Computed values

[PBE0-D3(BJ)//ωB97X-D3(BJ)] gaseous Co(SiH3)(CO)⁺, doublet, rearranged, cation of: carbonyl(silyl)cobalt: E_elec(S = 3/2) − E_elec(S = 1/2) = 0.27 eV
[PBE0-D3(BJ)//ωB97X-D3(BJ)] gaseous CoH(cod)⁺, doublet, rearranged, cation of: (1,5-cyclooctadiene)hydridocobalt (remark: a ground state's spin is unsure): E_elec(S = 3/2) − E_elec(S = 1/2) = 0.16 eV